Calculated properties

compound; symmetry; case; functional; remark; result
amorphous TiO2 with 4.1 OH per 100 Å² of surface; -; "H2 adsorbed on a full inhibitor layer of acetylacetone (enol) (bound by Hacac + OH* → C5H7O2* + H2O; 2.0 per nm²), in-plane cell area 1.46 nm², pressure of the gas 10 Pa"; transition-state theory on ωB97M-V//r²SCAN+rVV10; "r2SCAN+rVV10 missed its lab check on layers' densities and losses; one patch of a glass that a learned potential made"; log10 θeq of the intact molecule at 250 °C, neglecting reactions -7.5
aqueous equilibrium [CdF3(H2O)2]⁻ ⇌ [CdF3(OH)]²⁻ + H2O + H⁺; -; -; PBE0-D3(BJ)/SMD//B3LYP-D4 with no outer waters and a literature proton hydration energy; "the same calculation in ωB97M-V/SMD missed its lab check; the method's mean absolute error on like measurements is 4.1 log units"; acid dissociation constant (pKa) at 25 °C 14.5
antipolar orthorhombic (Pbca) Hf0.5Zr0.5O2 with Be on 9.38% of the cation sites and compensating vacancies on 4.69% of the O sites; -; stress-free, one quasi-random Zr15Hf14Be3O61 cell; LDA; not checked against measurements; "minimum pseudocubic lattice parameter 4.997 Å; intermediate pseudocubic lattice parameter 5.021 Å; longest pseudocubic lattice constant 5.152 Å"
PtAl2; Fm-3m; -; RPBE + defect scattering theory; "not checked against measurements; this defect holds the excess only below a site fraction of about 6e-03 at 400 °C"; ρ0 per at.% of excess Al, dilute limit, excess accommodated by Al interstitials 8.70 uOhm cm
interstitial C near the interfaces of SiO2 on 4H-SiC(0001) and (000-1); -; Δz = 4.2 Å into 4H-SiC from interface 1 (SiO2 on the (0001) Si face), bonded to 1 C + 2 Si when q = +2 and to 1 C + 3 Si when q = -2; TASK; "one site in one model; a lower state of another sort isn't counted; the same calculation in HSE06 missed its lab check"; "+2/+1 trap level above the valence band edge of 4H-SiC 0.56 eV; +1/0 trap level above the valence band edge of 4H-SiC 1.35 eV"
single Na atom on freestanding 1T-PtSe2 monolayer with one Se vacancy in the top Se layer; -; -; r²SCAN+rVV10; not checked against measurements; "energy barrier for penetration through the sheet from above, measured from the landing site 2.92 eV; Eb(bottom→top) through the sheet, referenced to the landing site 2.60 eV"
lanthanum-doped tetragonal HfO2 (space group P42/nmc) with La on 6.25% of its cation sites and compensating vacancies on 1.56% of its O sites; -; 0% biaxial strain relative to the polar phase's (111) plane, lowest-energy orientation for this phase, one Hf30La2O63 SQS cell; PBEsol; "not checked against measurements; the tetragonal cell is distorted, and is tetragonal only on average"; average high-frequency dielectric constant ε∞ 5.11
SiMe3F adsorbed on fluorinated α-Al2O3(0001), with 15.3 bridging F per nm²; -; adsorbed without dissociation, 0.73/nm²; RPBE-D3//r²SCAN+rVV10; not checked against measurements; adsorption energy (negative if bound) -0.31 eV